DFT results

AlB2-type tantalum diboride (P6/mmm, No. 191) / HISS / D(E) averaged from about 0.4 eV below to about 0.4 eV above E$_F$: 0.257 states/eV per atom
CrCo$_3$ (Pm$\bar{3}$m, No. 221) / PET-OMat-S (machine-learned potential) / longitudinal sound speed in the polycrystalline material: 5.763 km/s / transverse acoustic velocity v$_T$ in polycrystalline form: 3.795 km/s / Debye temperature Θ$_D$ from the average sound velocity: 561.0 K
silicon carbide (Imm2, No. 44) / AM05 / D(E) averaged from about 0.4 eV below to about 0.4 eV above E$_F$: 0.202 states/eV per atom
Sc$_3$NiC$_4$ (Immm, No. 71), (1 0 0) facet, 6.8-Å-thick slab / r²SCAN+rVV10 / E$_{surf}$: 2.5 J m-2
BaCa$_4$Te$_3$Se$_2$ (Cm, No. 8) / PET-OMAD-S (machine-learned potential) / formation energy from the elements: -1.8 eV/atom
Sc$_5$Sn$_3$ (P6$_3$/mcm, No. 193), point defect Ga$_\text{Sn}$, 1 out of 12 / LDA / D(E) averaged from about 0.4 eV below to about 0.4 eV above E$_F$: 0.781 states/eV per atom
MnNi$_2$ (I4$_1$/amd, No. 141), (0 0 1) facet, 21.5-Å-thick slab / PBEsol / D(E) averaged from about 0.2 eV below to about 0.2 eV above E$_F$: 0.955 states/eV per atom / spin polarization near the Fermi level: 34.42 % / largest atomic spin magnetic moment: 3.668 Bohr magnetons
Hf$_3$ZrS$_2$Se$_6$ (Pm, No. 6), ultrathin sheet, number of layers: 1 / mTASK / hole effective mass m$_h$* harmonically averaged over directions: 0.236 mₑ
Nb2CP (P63/mmc), neutral Nb vacancy, 32-atom cell / PBEsol / D(E) averaged from about 0.4 eV below to about 0.4 eV above E$_F$: 0.281 states/eV per atom
In$_4$Al$_2$N$_5$As (Cm, No. 8), point defect V$_\text{N}^{0}$ (next to 4 In), cell size N$_{atoms}$ = 36 / LDA / D(E) averaged from about 0.4 eV below to about 0.4 eV above E$_F$: 0.160 states/eV per atom
MoRh$_4$ (I4/m, No. 87) / r²SCAN-L (remark: doubtful: it includes the strain energy of another functional's geometry) / formation energy from the elements: -0.1 eV/atom
As4Se3 (R-3m) / M11 (remark: doubtful: the k-points may have missed a band edge, or a crossing of bands) / calculated largest energy gap near the Fermi level: 1.746 eV / calculated E$_{LUMO}$ − E$_{HOMO}$: 1.746 eV
Rh$_2$CoSe$_6$, slab cut parallel to the (100) plane, thickness: approx. 9 Å, indexing: ordered cell, substitution: S for outermost Se / optB88-vdW (remark: doubtful: the average over energy may be far from the value at the Fermi level itself, and can even change the other way) / D(E) averaged from about 0.2 eV below to about 0.2 eV above E$_F$: 0.745 states/eV per atom
ZrMnZn4 (F-43m) / LDA / formation energy from the elements: -0.1 eV/atom
tin(II) bromide (P$\bar{3}$m1, No. 164), ultrathin sheet, 4-layer stack / MS-PBEl / ionization potential (IP): 6.3 eV
Sr$_2$Pt$_3$AuSi$_4$ (P$\bar{4}$m2, No. 115), point defect Ga$_\text{Au}$, 1 out of 4 / PBEsol / ΔE$_{sub}$: 0.1 eV
GeSi13 (Cm) / TPSS / calculated largest energy gap near the Fermi level: 0.627 eV / calculated E$_{LUMO}$ − E$_{HOMO}$: 0.627 eV
PtZn$_3$ (Pmmn, No. 59), (1 0 0) facet, 8.7-Å-thick slab / MACE-MPA-0 (machine-learned potential) / E$_{surf}$: 0.9 J m-2
RbTlS$_2$O$_8$ (R32, No. 155), vanadium replacing sulfur, 1 out of 8 / r²SCAN+D3(BJ) / calculated largest energy gap near the Fermi level: 2.670 eV / calculated E$_{LUMO}$ − E$_{HOMO}$: 0.000 eV
AuCu$_5$Sn$_6$ (P$\bar{3}$1m, No. 162), (11$\bar{2}$0) facet, 3.6-Å-thick slab / PET-OMat-S (machine-learned potential) / E$_{surf}$: 0.6 J m-2
BaMg$_4$GeSi$_2$ (P4/mmm, No. 123), point defect Mg$_\text{Ge}^{0}$, cell size N$_{atoms}$ = 32 / PBEsol / D(E) averaged from about 0.4 eV below to about 0.4 eV above E$_F$: 0.249 states/eV per atom
IrRh (Pmmn, No. 59), (0 1 0) facet, 11.4-Å-thick slab / r2SCAN / D(E) averaged from about 0.2 eV below to about 0.2 eV above E$_F$: 1.142 states/eV per atom
NbV4Pt5 (P4/mmm) / PBEsol / cell volume per atom: 14 Å3/atom
Mo$_4$Al$_3$ (I4/mmm, No. 139), point defect Mn$_\text{Mo}$ (next to 6 Al and 8 Mo), 1 out of 20 / PBEsol / D(E) averaged from about 0.4 eV below to about 0.4 eV above E$_F$: 0.553 states/eV per atom